Calculated properties

Q: What does HSE06 give for ThSeF2 [Pmmn, No. 59] (fixed ThSF2 cell)?
A: The mean NN distance is 2.527 Å and the average nearest-neighbor distance at the 16-coordinate Se site is 3.190 Å.

Q: What does r²SCAN give for scheelite-type barium molybdate(VI) (+2.4% axial strain along [100] at fixed cross-section)?
A: The mean NN distance is 1.937 Å, the shortest center-to-vertex distance in the Ba coordination polyhedron is 2.754 Å and the longest Ba bond length in the first coordination shell is 2.838 Å.

Task: estimate the r²SCAN result for SbInSe2 [R3m, No. 160] (fixed AlInSe2 cell).
Answer: mean NN distance 2.863 Å and average nearest-neighbor distance at the 6-coordinate Sb site 2.843 Å

Task: estimate the GGA-PBEsol result for LaYCuZn intermetallic [F-43m, No. 216] (fixed LaYAgZn cell).
Answer: mean NN distance 3.163 Å and average nearest-neighbor distance at the 8-coordinate Cu site 3.163 Å

Q: What does r²SCAN give for InGa2Al3P6 [Pmm2] (on the lattice of InGa2Al3As6)?
A: The mean NN distance is 2.465 Å and the average nearest-neighbor distance at the 4-coordinate P site is 2.489 Å.

Q: What does r2SCAN+D3(BJ) give for W2MoS6 (tungsten molybdenum sulfide) [Cm, No. 8] (ε_biax = +2.4% in the (001) plane, all other strains zero)?
A: The mean NN distance is 2.402 Å, the shortest center-to-vertex distance in the S coordination polyhedron is 2.393 Å and the longest S bond length in the first coordination shell is 2.421 Å.

Q: What does r²SCAN give for TiVSi [P4/nmm] (+2% uniaxial strain along [100], other dimensions held)?
A: The mean NN distance is 2.554 Å, the shortest center-to-vertex distance in the V coordination polyhedron is 2.517 Å and the longest V bond length in the first coordination shell is 2.547 Å.

Task: estimate the r²SCAN result for La3RuZn2 intermetallic [P4/mmm, No. 123] (ε_biax = -2.4% in the (001) plane, all other strains zero).
Answer: mean NN distance 3.098 Å, shortest center-to-vertex distance in the Ru coordination polyhedron 3.050 Å and longest Ru bond length in the first coordination shell 3.050 Å

Q: What does r²SCAN give for Y4Te3S4 [C2/m] (+3.6% shear strain between [100] and [010])?
A: The mean NN distance is 2.745 Å, the shortest center-to-vertex distance in the S coordination polyhedron is 2.671 Å and the longest S bond length in the first coordination shell is 2.761 Å.

Q: What does GGA-PBEsol give for LuSbS [I4/mmm] (on the lattice of LuSbSe)?
A: The mean NN distance is 2.744 Å and the average nearest-neighbor distance at the 5-coordinate S site is 2.873 Å.

Task: estimate the r²SCAN result for SrCu2Ge (strontium copper germanide) [R-3m, No. 166] (fixed SrCu2Sn cell).
Answer: mean NN distance 2.691 Å and average nearest-neighbor distance at the 6-coordinate Ge site 2.597 Å

Q: What does r²SCAN give for Ta2Mo3Ni intermetallic [R-3m, No. 166] (fixed Ta2V3Ni cell)?
A: The mean NN distance is 2.602 Å and the average nearest-neighbor distance at the 6-coordinate Mo site is 2.469 Å.

Task: estimate the r²SCAN result for Pb2CdS2Se [Cm] (+3% biaxial strain in the (001) plane, other dimensions held).
Answer: mean NN distance 2.674 Å, shortest center-to-vertex distance in the Pb coordination polyhedron 2.760 Å and longest Pb bond length in the first coordination shell 3.587 Å

Q: What does r²SCAN give for InBSb2 [P-4m2, No. 115] (+2% axial strain along [100] at fixed cross-section)?
A: The mean NN distance is 2.536 Å, the shortest center-to-vertex distance in the B coordination polyhedron is 2.390 Å and the longest B bond length in the first coordination shell is 2.422 Å.

Task: estimate the r²SCAN result for Mg2AgGaSe4 [I-42m] (+1.12% shear strain between [100] and [001]).
Answer: mean NN distance 2.485 Å, shortest center-to-vertex distance in the Mg coordination polyhedron 2.568 Å and longest Mg bond length in the first coordination shell 2.573 Å

Q: What does r²SCAN give for Au6AgPd intermetallic [Cmmm, No. 65] (fixed Au6LiAg cell)?
A: The mean NN distance is 2.859 Å and the average nearest-neighbor distance at the 12-coordinate Pd site is 2.883 Å.